Simulation summary

We ran transition-state theory on r2SCAN+rVV10 (no better than guessing on published processes) on the initial uptake of HfCl4 after the inhibitor ethanol (100 Pa; a full layer wherever it stays) on clean C54-TiSi2(001) relative to a-SiO2 with a surface coverage of 4.1 OH nm⁻² (precursor partial pressure 10 Pa) (remark: this method missed its lab check on sticking probabilities; first steps on ideal surfaces, not a film's selectivity; one patch of a glass that a learned potential made; the limits are for a further step that takes 1 s or no time; the slab has a lower form; this approach missed its lab check on selectivity; uptake on TiSi2(001) is rough) and found that its lower limit of log10 of the uptake rate on TiSi2(001) over that on SiO2 (150 °C) is -18.8, its lower limit of log10 of the uptake rate on TiSi2(001) over that on SiO2 (250 °C) is -18.6, its lower limit of log10 of the uptake rate on TiSi2(001) over that on SiO2 (350 °C) is -18.4, its upper limit of log10 of the uptake rate on TiSi2(001) over that on SiO2 (150 °C) is -8.0, its upper limit of log10 of the uptake rate on TiSi2(001) over that on SiO2 (250 °C) is -7.3 and its upper limit of log10 of the uptake rate on TiSi2(001) over that on SiO2 (350 °C) is -6.8.